RbNpPo2 [R-3m]; r2SCAN+rVV10 shifted to the HSE06 gap; refractive index at 589 nm (across c) 3.20; refractive index at 589 nm (along c) 2.84
Ba2AtBrF2 [P4mm]; r2SCAN+rVV10 shifted to the HSE06 gap; refractive index at 589 nm (across c) 1.93; refractive index at 589 nm (along c) 1.90
C10H6N2O6Re2 [P21/m]; r2SCAN+rVV10 shifted to the HSE06 gap; refractive index at 589 nm (at 32° from a) 1.99; refractive index at 589 nm (along b) 2.14; refractive index at 589 nm (at 21° from c) 2.37
Ba3SiI2 [Fddd]; r2SCAN+rVV10 shifted to the HSE06 gap; refractive index at 589 nm (along a) 2.63; refractive index at 589 nm (along b) 2.36; refractive index at 589 nm (along c) 2.41